{"formula": "Nb2CSb MAX phase", "sg": "P63/mmc", "xc": "r²SCAN", "volume [Å³ per atom]": 16.0}
{"formula": "tetragonal Ag₃La₂Sc", "sg": "P4/mmm", "xc": "r2SCAN+D3(BJ)+SOC", "density of states within about 0.2 eV of the Fermi level [states/eV per atom]": 0.915}
{"formula": "Ir5Co", "sg": "P4/mmm", "xc": "DFT-LDA", "theoretical band gap [eV]": 0.00}
{"formula": "hexagonal As₂BTi₆", "sg": "P6̄2m", "xc": "MACE-MPA-0 (machine-learned potential)", "volume [Å³ per atom]": 14.9}
{"formula": "orthorhombic Al₄CdY", "sg": "Immm", "xc": "GGA-PBEsol", "density [g/cm³]": 4.402, "mean distance to the nearest neighbour [Å]": 2.778, "lattice constant a [Å]": 4.437, "lattice constant b [Å]": 6.146, "lattice constant c [Å]": 8.556, "mean distance from the Cd site to its 14 nearest neighbours [Å]": 3.103}
{"formula": "BaPtTe", "sg": "P-6m2", "xc": "GGA-PBEsol", "bulk modulus [GPa]": 65}
{"formula": "cubic Ba₂O₆SeZn", "sg": "Fm3̄m", "case": "(001)-plane biaxial strain: -1.2%", "xc": "vdW-DF3-opt1", "volume [Å³ per atom]": 12.6}
{"formula": "orthorhombic PtZn₃", "sg": "Pmm2", "xc": "HSE", "density of states within about 0.2 eV of the Fermi level [states/eV per atom]": 0.243, "mean Fermi velocity [10⁵ m/s]": 11.32, "shear modulus (Hill average) [GPa]": 51.78, "Young's modulus (Hill average) [GPa]": 137.2, "Poisson's ratio (Hill average)": 0.325, "longitudinal speed of sound in a polycrystal [km/s]": 4.214}
{"formula": "orthorhombic F₂HNa₃", "sg": "Immm", "xc": "HSE06+BSE", "binding energy of the lowest direct exciton [eV]": 1.951, "energy of the lowest bright exciton [eV]": 4.837, "refractive index at 589 nm with excitons": 1.621}
{"formula": "MgZnO2", "sg": "Pmn21", "case": "+1.6% biaxial strain in the (001) plane", "xc": "rigid-ion Morse (force field)", "energy relative to the unstrained cell [meV/atom]": 1.095, "mean in-plane stress, positive in tension [GPa]": 0.813}
{"formula": "monoclinic gallium orthovanadate", "sg": "C2/m", "xc": "WC", "volume [Å³ per atom]": 11.5}
{"formula": "tetragonal Ag₂CuSbTe₄", "sg": "I4̄2m", "case": "uniaxially strained by -1% along [100]", "xc": "HSE", "energy relative to the unstrained cell [meV/atom]": 0.265, "uniaxial stress, positive in tension [GPa]": -0.263}
{"formula": "trigonal AlAs₃Ga₂", "sg": "P3̄m1", "xc": "PET-MAD-S 1.6 (machine-learned potential)", "lowest optical phonon at the zone centre (negative if imaginary) [cm⁻¹]": 42.17}
{"formula": "rhombohedral yttrium orthoscandate", "sg": "R3c", "xc": "PET-OMAD-S (machine-learned potential)", "volume [Å³ per atom]": 12.6}
{"formula": "orthorhombic Br₄Cu₂LiTl", "sg": "I222", "xc": "r²SCAN", "hole mass (harmonic mean over directions) [m_e]": 1.329}
{"formula": "rhombohedral CdGa₄Sb₄Se", "sg": "R3m", "xc": "r²SCAN", "formation energy [eV per atom]": -0.33}
{"formula": "cubic GaHf₃", "sg": "Pm3̄n", "xc": "MS-B86bl", "theoretical band gap [eV]": 0.00}
{"formula": "tetragonal AlNi₃Pt₄", "sg": "I4/mmm", "xc": "PET-OMat-S (machine-learned potential)", "bulk modulus [GPa]": 207}
{"formula": "YTiPt4Al2", "sg": "P-6m2", "case": "on the lattice of YScPt4Al2", "xc": "v2-sregTM", "density of states within about 0.2 eV of the Fermi level [states/eV per atom]": 0.650}
{"formula": "cubic AlMgY₂", "sg": "Fm3̄m", "xc": "GGA-PBEsol", "density of states within about 0.2 eV of the Fermi level [states/eV per atom]": 0.594, "mean Fermi velocity [10⁵ m/s]": 3.356, "shear modulus (Hill average) [GPa]": 37.55, "Young's modulus (Hill average) [GPa]": 92.70, "elastic constant C11 [GPa]": 81.91, "elastic constant C12 [GPa]": 46.29}
{"formula": "HfSnS2Se2", "sg": "Cm", "case": "-4.5% uniaxial strain along [001], other dimensions held", "xc": "rVV10", "remark": "without LO-TO splitting", "highest zone-center phonon [cm⁻¹]": 309}
{"formula": "tetragonal Li₂O₄PbZn", "sg": "I4̄2m", "xc": "GGA-PBEsol", "volume [Å³ per atom]": 12.2}
{"formula": "trigonal AlAs₂B₃P₂", "sg": "P3m1", "xc": "rMS-RPBEl", "formation energy [eV per atom]": -0.11}
{"formula": "orthorhombic ordered ZnS₀.₂₅Se₀.₅Te₀.₂₅", "sg": "Amm2", "xc": "DFT-LDA", "hole mass (harmonic mean over directions) [m_e]": 0.207}